BLYP+D3(BJ) gives Hg2Zn3S4Se (R3m) (remark: doubtful: it includes the strain energy of another functional's geometry) a formation energy from the elements of -0.66 eV atom⁻¹.
hybrid DFT (HSE06) gives YScGa (P4/nmm) a formation energy from the elements of -0.55 eV atom⁻¹.
DFT (r2SCAN) predicts that CaAsN (P21/m, #11) has a formation energy from the elements of -0.82 eV atom⁻¹.
r2SCAN+D3(BJ)-ATM gives ZrHfAlC (P-3m1, #164) a formation energy from the elements of -0.79 eV atom⁻¹.
r2SCAN+rVV10 predicts that MgSn2GeO4 (I4mm) has a formation energy from the elements of -1.60 eV atom⁻¹.
RPA@r2SCAN predicts that PdB4 (R-3m, #166) has a formation energy from the elements of 0.12 eV atom⁻¹.
PET-OMAD-S (machine-learned potential) gives CuHg2GaSe2S2 (P1, #1) a formation energy from the elements of -0.36 eV atom⁻¹.
hybrid DFT (HSE06) gives BaLaCuSe4 (I4mm) a formation energy from the elements of -1.47 eV atom⁻¹.
DFT-PBEsol predicts that Nb4AsP3 (C2, #5) has a formation energy from the elements of -1.01 eV atom⁻¹.
DFT (r2SCAN) gives Zr3AgAu5Al3 (Imm2, #44) a formation energy from the elements of -0.53 eV atom⁻¹.
DFT-PBEsol predicts that Mo2PtCo (Pmm2, #25) has a formation energy from the elements of -0.16 eV atom⁻¹.
DFT-PBEsol gives CaAu2GeS2Se2 (C2) a formation energy from the elements of -0.61 eV atom⁻¹.
AM05 predicts that SrAg2PbGe (Imm2) (remark: doubtful: it includes the strain energy of another functional's geometry) has a formation energy from the elements of -0.24 eV atom⁻¹.
DFT (LDA) predicts that Y2CuZnBi2O2 (P-4m2, #115) has a formation energy from the elements of -1.76 eV atom⁻¹.
BLYP predicts that RuIr7 (Fm-3m, #225) has a formation energy from the elements of -0.02 eV atom⁻¹.
DFT-PBEsol predicts that Rh3Al (Pm-3m) has a formation energy from the elements of -0.44 eV atom⁻¹.